Computed values

4H-SiC, interstitial silicon (Si_i), 4H polytype, charge +3, spin 1/2, about C3v symmetry, nucleus: C with 4 Si at 1.81 to 1.90 Å, 3.64 Å from the atom with the most spin, mean of 3 alike / DD-PBE0 on HSE06 geometries (remark: this charge is never the stable one) / isotropic HFCC for ¹³C 4.21 MHz / anisotropic ¹³C HFC A_aniso (A∥ = A_iso + 2A_aniso) 0.45 MHz / atomic spin population (Voronoi partitioning) 0.004 electrons